Compound, Case, Functional, Result
substitutional Zr at the Ti site 4.0 Å below the Al-terminated Al3Ti(110) surface, -, rev-vdW-DF2, perpendicular height of zirconium measured from the outermost atoms of the clean surface -3.98 Å; distance of Zr from the ideal lattice position 0.04 Å; Zr–Al nearest-neighbour distance 2.76 Å; Bader net atomic charge Q(Zr) 0.66 e; largest shift in a host atom's position 0.11 Å
substitutional Zr on a top-layer site of the ferromagnetic Ni(111) surface, -, rev-vdW-DF2, perpendicular height of zirconium measured from the outermost atoms of the clean surface 0.45 Å; distance of Zr from the ideal lattice position 0.45 Å; Zr–Ni nearest-neighbour distance 2.55 Å; Bader net atomic charge Q(Zr) 1.36 e; shift in the total slab moment -3.6 μ_B; largest shift in a host atom's position 0.05 Å
Ni/Si-terminated NiSi(111) with one Si atom in the outermost plane replaced by Zr, axes b < a < c, rev-vdW-DF2, perpendicular height of zirconium measured from the outermost atoms of the clean surface 0.26 Å; distance of Zr from the ideal lattice position 0.46 Å; Zr–Ni nearest-neighbour distance 2.50 Å; Zr–Si nearest-neighbour distance 2.81 Å; Bader net atomic charge Q(Zr) 1.37 e; largest shift in a host atom's position 0.38 Å